Calculated properties

Task: estimate the r2SCAN+rVV10 result for cubic CdS(110) with a PtS(101) overlayer.
Answer: separation work 0.847 J m⁻², minimum interfacial distance 2.16 Å and interfacial dipole shift 0.358 eV

Task: estimate the r2SCAN+rVV10 with HSE06 band edges result for PdTe2(0001) on top of cubic C(110) (remark: this method failed a lab check: a barrier's change between two metals on one substrate).
Answer: Schottky barrier Φn 3.80 eV and Schottky barrier Φp 1.50 eV

Task: estimate the r2SCAN+rVV10 with HSE06 band edges result for Ti3AlN(100) on top of AlSb(100) (remark: this method failed a lab check: a barrier's change between two metals on one substrate).
Answer: Schottky barrier Φn 0.970 eV and Schottky barrier Φp 0.584 eV

Q: What does r2SCAN+rVV10 give for PbS(100) with an InAs(100) overlayer?
A: The separation work is 0.686 J m⁻², the minimum interfacial distance is 2.63 Å and the interfacial dipole shift is 0.451 eV.

Q: What does r2SCAN+rVV10 give for Fm-3m TiN(100) on P-3m1 Rb2PtC2(10-10) (remark: this method failed a lab check: work of separation)?
A: The separation work is 0.292 J m⁻².

Task: estimate the HSE06+SOC result for the InAlAs (In content 68.75%)/InP heterojunction on a (001) In0.6875Ga0.3125As substrate.
Answer: conduction-band offset (second layer minus the first layer) 0.0497 eV, valence-band offset (first layer minus the second layer) 0.237 eV, theoretical band gap Eg of the first layer 0.982 eV and theoretical band gap Eg of the second layer 1.27 eV

Q: What does r2SCAN meta-GGA give for Ti2Ni3Zn [P-3m1, #164]?
A: The crystallographic density Dx is 7.35 g/cm^3, the decomposition energy (negative if stable) is 28 meV per atom, the atomization energy per atom is 4.52 eV atom⁻¹ and the total density of states (TDOS) at EF is 0.76 per eV per atom.

Q: What does r2SCAN meta-GGA give for a (001)-oriented surface of VPd2 [Immm, #71]?
A: The surface energy γ is 1.87 J m⁻².